First-principles data

Task: estimate the PBEsol on r2SCAN geometries result for vacancy-mediated migration of hafnium in tungsten carbide in P-6m2, no. 187 (substitutional on the W site, paired with V_W) (remark: the same calculation in r2SCAN missed its lab check; may not be converged with the cell's size).
Answer: activation energy for diffusion with a frozen-in vacancy concentration 3.45 eV

Q: What does r2SCAN+rVV10 give for a surface O atom (bonded to H and 2 Al, and to Cr of the adsorbate; donating 2 H bonds to O; 0.2 Å above the adsorbate-free surface's top heavy atom) beside the adsorbed product of the step Cr(CO)6 → Cr(CO)5* + CO on hydroxyl-terminated α-Al2O3(0001) at a bridging OH coverage of 15.3 nm⁻² (coverage 0.73 × 10¹⁴ cm⁻²) (remark: the product may have lower forms)?
A: The interatomic distance between bonded O and H atoms is 0.98 angstrom, the min. O-Al bond distance is 1.88 angstrom, the longest O–Al bond is 2.09 angstrom, the bond length between surface O and adsorbate Cr is 2.30 angstrom and the min. donated HB length (H···O) is 2.07 angstrom.